Simulation summary

Ta2MoGe2Si4 (C2), at 6 GPa; DFT (PBEsol); electronic DOS in a window of about ±0.2 eV centered on the Fermi energy: 0.325 states/eV per atom